First-principles data

r²SCAN gives lead substituting for tin (Pb_{Sn}) in SnZrS3Se (space group Imm2) (substitution level 1/4) a substitution energy of 1.07 eV.
HSE06 gives lead substituting for germanium (Pb_{Ge}) in gamma-Mg2GeO4 (substitution level 1/8) a substitution energy of 3.48 eV.